{"compound": "C6H3Cl2NO2", "space_group": "P21/m, monoclinic", "system": "pressurized to 4 GPa", "method": "SOGGA", "effective mass of electrons [m_e]": 1.89}
{"compound": "Sn2CdS3", "space_group": "I4/mmm, tetragonal", "system": "I4mm atomic arrangement", "method": "OFR2", "N(E) within ~0.4 eV of E_F [states/eV per atom]": 0.072}
{"compound": "TiAgGe2", "space_group": "P4/nmm, tetragonal", "method": "PBEsol", "atomic volume [Å³/atom]": 16}
{"compound": "ordered SrMgSi0.5Ge0.5", "space_group": "Pmc21, orthorhombic", "method": "r²SCAN", "remark": "doubtful", "real refractive index (589 nm)": 4.726}
{"compound": "TaNb2Ni2Al7", "space_group": "Cm, monoclinic", "method": "r²SCAN", "a-axis lattice constant [Å]": 13.54, "lattice parameter b [Å]": 5.395, "length of lattice vector c [Å]": 4.935, "mass density [g/cm^3]": 6.217, "mean distance to the closest neighbouring atom [Å]": 2.648, "∠(a, c) of the conventional cell [deg]": 94.03}
{"compound": "Na2InGaSe4", "space_group": "I-4", "method": "PBEsol", "hole effective mass (harmonic mean over directions) [m_e]": 0.465, "shear modulus (VRH average) [GPa]": 7.57, "modulus of elasticity (Hill average) [GPa]": 20.72, "elastic stiffness constant C11 [GPa]": 55.40, "elastic stiffness constant C12 [GPa]": 24.71}
{"compound": "ordered In0.25Al0.75S", "space_group": "P63mc, hexagonal", "system": "(0001)-plane biaxial strain: +2%", "method": "N12-SX", "calculated lowest direct bandgap [eV]": 3.020}
{"compound": "CrPt", "space_group": "P4/mmm, tetragonal", "system": "[001] axis strained uniaxially by -3%", "method": "r²SCAN", "net spin moment [μ_B/atom]": 0.0}
{"compound": "Ga3Al3N5Sb", "space_group": "Pmm2, orthorhombic", "method": "MS2", "N(E) within ~0.4 eV of E_F [states/eV per atom]": 0.108}
{"compound": "ZrTaMo2S8", "space_group": "Pmm2, orthorhombic", "system": "(010)-plane biaxial strain: +1%", "method": "rev-vdW-DF2", "N(E) within ~0.4 eV of E_F [states/eV per atom]": 0.544, "elastic strain energy [meV atom⁻¹]": 2.446, "mean biaxial stress (tension positive) [GPa]": 2.158}
{"compound": "Pt7Ni", "space_group": "Fm-3m, cubic", "system": "[111] axis strained uniaxially by -3%", "method": "HSE06", "N(E) within ~0.2 eV of E_F [states/eV per atom]": 0.587, "spin polarisation in the vicinity of the Fermi level [%]": -3.25, "maximum atom-resolved spin moment [μ_B]": 1.522}
{"compound": "VCo2", "space_group": "Immm, orthorhombic", "method": "r²SCAN", "remark": "doubtful; without LO-TO splitting", "highest optical phonon frequency at Γ [cm⁻¹]": 294}
{"compound": "C2N2O6S2", "space_group": "C2/c", "system": "at 4.5 GPa", "method": "r2SCAN+D3(BJ)", "minimum optical phonon frequency ω_min at the Γ point (imaginary modes negative) [cm⁻¹]": 77.28}
{"compound": "α-stannous pyrophosphate", "space_group": "P21/c, monoclinic", "method": "PBEsol+U", "calculated lowest direct bandgap [eV]": 3.407}
{"compound": "tristrontium dibismuthide", "space_group": "R-3c, rhombohedral", "method": "PET-MAD-S 1.6 (machine-learned potential)", "minimum optical phonon frequency ω_min at the Γ point (imaginary modes negative) [cm⁻¹]": 58.42}
{"compound": "NbMoAgAl5", "space_group": "Pmm2", "method": "HSE06", "minimum optical phonon frequency ω_min at the Γ point (imaginary modes negative) [cm⁻¹]": 109.0}